DFT results

an O vacancy near the interface of amorphous Al2O3 on amorphous InGaZn4O7, 0.7 Å into the amorphous Al2O3 from interface 1, at a site bonded to 2 Al + 1 Zn
functional: HISS
remark: one site in one model; shallow levels aren't counted; includes a wider rearrangement of the stack; a lower structure may be missing
stable charge across the gap of amorphous InGaZn4O7: 2 e

defect complex of an oxygen vacancy and an added fluorine atom near the a-HfO2/a-InGaZn4O7 heterointerface, within non-crystalline InGaZn4O7, 0.1 Å from interface no. 2
functional: HISS
remark: one site in one model; shallow levels aren't counted
stable charge across the gap of amorphous InGaZn4O7: 1 e